Computed values

1. formation of cyclo[C(CH2)CHCHCHCH]* and O* from cyclo[C(CH2O)CHCHCHCH]* on the Rh(100) facet: harmonic transition-state theory on r2SCAN+rVV10//rev-vdW-DF2 (remark: the same calculation in rev-vdW-DF2 missed its lab check on barriers) log10 of the forward rate constant in s⁻¹ (200 °C) 2.6, log10 of the forward rate constant in s⁻¹ (300 °C) 4.6, log10 of the forward rate constant in s⁻¹ (400 °C) 6.0, log10 of the backward rate constant in s⁻¹ (300 °C, per site at unit coverages) -0.1
2. reaction Al(N(CH3)2)(acac)* → Al(acac)* + N(CH3)2* on Al-terminated NiAl(100), acac: acetylacetonate: harmonic transition-state theory on rev-vdW-DF2 (remark: this method missed its lab check on barriers) log10 of the forward rate constant in s⁻¹ (200 °C) 3.7, log10 of the forward rate constant in s⁻¹ (300 °C) 5.3, log10 of the forward rate constant in s⁻¹ (400 °C) 6.3, log10 of the backward rate constant in s⁻¹ (300 °C, per site at unit coverages) 7.8
3. dissociation of adsorbed HCOOH into CHOH* and O* on Ru(10-15) bearing 2.2 trimethylenemethane per nm², 1.35 nm² cell, tmm: trimethylenemethane: harmonic transition-state theory on optB88-vdW//rev-vdW-DF2 (remark: the same calculation in rev-vdW-DF2 missed its lab check on clean surfaces' barriers; the layer rearranges into a lower form than its reference; an adsorbed state may be short-lived; the layer has a lower arrangement that the search missed; counts from the reactant's rearranged layer; the search may have missed a lower arrangement of the layer) log10 of the forward rate constant in s⁻¹ (200 °C) 4.9, log10 of the forward rate constant in s⁻¹ (300 °C) 6.2, log10 of the forward rate constant in s⁻¹ (400 °C) 7.2
4. surface reaction Mo(PF3)6(ads) → Mo(PF3)5(ads) + PF3(ads) on NH-covered Mo(110) (6.8 NH per nm²), surface cell area 1.75 nm²: harmonic transition-state theory on RPBE//rev-vdW-DF2 (remark: only an estimate, as no saddle converged; may be too fast, as any rise to the separated fragments isn't counted; the reactant is unbound in this method, so this means little) log10 of the forward rate constant in s⁻¹ (200 °C) -5.7, log10 of the forward rate constant in s⁻¹ (300 °C) -2.5, log10 of the forward rate constant in s⁻¹ (400 °C) -0.2
5. CH3CH2C* → CH3CHC* + H* on Al/Cu-terminated η2-CuAl(001) (axes b < c < a): harmonic transition-state theory on RPBE//rev-vdW-DF2 log10 of the forward rate constant in s⁻¹ (200 °C) 1.4, log10 of the forward rate constant in s⁻¹ (300 °C) 3.4, log10 of the forward rate constant in s⁻¹ (400 °C) 4.8, log10 of the backward rate constant in s⁻¹ (300 °C, per site at unit coverages) 4.1
6. adsorbed CH3NC(CH)N → adsorbed CH3NCCH + adsorbed N on θ-CuAl2(101) with Al/Cu termination: harmonic transition-state theory on optB88-vdW//rev-vdW-DF2 (remark: the same calculation in rev-vdW-DF2 missed its lab check on barriers; the surface itself rearranges) log10 of the forward rate constant in s⁻¹ (200 °C) 2.8, log10 of the forward rate constant in s⁻¹ (300 °C) 4.8, log10 of the forward rate constant in s⁻¹ (400 °C) 6.2, log10 of the backward rate constant in s⁻¹ (300 °C, per site at unit coverages) 8.4
7. reaction Ir(C2H4)2(Cp)* → Ir(C2H4)(Cp)* + C2H4* on Ir(211) precovered with 1.6 (Cp) per nm², surface cell area 1.82 nm²: harmonic transition-state theory on r2SCAN+rVV10//rev-vdW-DF2 (remark: the same calculation in rev-vdW-DF2 missed its lab check on clean surfaces' barriers; an adsorbate's ring lies on the surface, and has nearly left its metal; may be too fast, as any rise to the separated fragments isn't counted) log10 of the forward rate constant in s⁻¹ (200 °C) 9.4, log10 of the forward rate constant in s⁻¹ (300 °C) 10.1, log10 of the forward rate constant in s⁻¹ (400 °C) 10.6
8. reaction Hf(MeCp)(NH)* + H* → Hf(NH)* + MeCpH* on Hf/N-terminated HfN(100), MeCpH: 1-methylcyclopentadiene: harmonic transition-state theory on r2SCAN+rVV10//rev-vdW-DF2 (remark: the same calculation in rev-vdW-DF2 missed its lab check on barriers; the saddle is only one stage's, and another may be higher; a lower path, on which other bonds change too, may exist; DFT didn't follow the whole path) log10 of the forward rate constant in s⁻¹ (200 °C, per site at unit coverages) -13.6, log10 of the forward rate constant in s⁻¹ (300 °C, per site at unit coverages) -9.2, log10 of the forward rate constant in s⁻¹ (400 °C, per site at unit coverages) -6.1, log10 of the backward rate constant in s⁻¹ (300 °C, per site at unit coverages) 7.8
9. CH3C(CH)O* → CH3CCH* + O* on Co/Si-terminated CoSi2(110): harmonic transition-state theory on RPBE//rev-vdW-DF2 log10 of the forward rate constant in s⁻¹ (200 °C) 6.8, log10 of the forward rate constant in s⁻¹ (300 °C) 7.9, log10 of the forward rate constant in s⁻¹ (400 °C) 8.6, log10 of the backward rate constant in s⁻¹ (300 °C, per site at unit coverages) -1.1
10. the reaction Ni(EtCp)2* → Ni(EtCp)* + (EtCp)* on Ni/Si-terminated NiSi(111) precovered with 2.6 Si per nm², 1.54 nm² cell: harmonic transition-state theory on rev-vdW-DF2 (remark: this method missed its lab check on clean surfaces' barriers; DFT didn't follow the whole path; may be too fast, as any rise to the separated fragments isn't counted) log10 of the forward rate constant in s⁻¹ (200 °C) -1.3, log10 of the forward rate constant in s⁻¹ (300 °C) 1.1, log10 of the forward rate constant in s⁻¹ (400 °C) 2.9, log10 of the reaction probability per collision from the gas (300 °C) -3.6
11. scission of SiH3N(CH3)2* into N(CH3)2* and SiH3* on Si-terminated MoSi2 (112) in its tetragonal form, precovered with 6.5 Br atoms per nm², surface cell area 1.24 nm²: harmonic transition-state theory on rev-vdW-DF2 (remark: this method missed its lab check on clean surfaces' barriers; the surface itself rearranges; the layer rearranges into a higher form than its reference, and a lower one may exist; the layer has a lower arrangement that the search missed; the barrier may be too high, as the path starts above the reactants' lowest state; may be too fast, as any rise to the separated fragments isn't counted) log10 of the forward rate constant in s⁻¹ (200 °C) -6.2, log10 of the forward rate constant in s⁻¹ (300 °C) -2.9, log10 of the forward rate constant in s⁻¹ (400 °C) -0.6
12. AlH(CH3)2* → Al(CH3)2* + H* on Al-terminated RuAl(100) with 14.9 Al/nm² preadsorbed, surface cell area 1.07 nm²: harmonic transition-state theory on RPBE//rev-vdW-DF2 (remark: the barrier may be too high, as the path starts above the reactants' lowest state; the layer is metastable) log10 of the forward rate constant in s⁻¹ (200 °C) 6.8, log10 of the forward rate constant in s⁻¹ (300 °C) 7.8, log10 of the forward rate constant in s⁻¹ (400 °C) 8.5, log10 of the backward rate constant in s⁻¹ (300 °C, per site at unit coverages) 8.4, log10 of the reaction probability per collision from the gas (300 °C) -1.6
13. the reaction RhCl(CO)2* → RhCl(CO)* + CO* on Al/Rh-terminated RhAl(110) precovered with 3.0 CH3CH(CH2)CH3 per nm², 1.01 nm² cell: harmonic transition-state theory on optB88-vdW//rev-vdW-DF2 (remark: the same calculation in rev-vdW-DF2 missed its lab check on clean surfaces' barriers; may be too fast, as any rise to the separated fragments isn't counted) log10 of the forward rate constant in s⁻¹ (200 °C) 10.1, log10 of the forward rate constant in s⁻¹ (300 °C) 10.7, log10 of the forward rate constant in s⁻¹ (400 °C) 11.1, log10 of the reaction probability per collision from the gas (300 °C, if the layer doesn't block it) 0.0